DFT results

Formula	Functional	Remark	Reaction energy at infinite separation of the adsorbed species [eV]
surface reaction Mo(CO)₆(ads) + O(ads) → Mo(CO)₅(ads) + CO₂(ads) on Mo(111)	r2SCAN+rVV10//rev-vdW-DF2	this method puts whole depositions too far uphill	-0.64
SiF(CH₃)₂* → Si(CH₃)₂* + F* on Ru(0001)	optB88-vdW//rev-vdW-DF2	not checked against measurements	0.63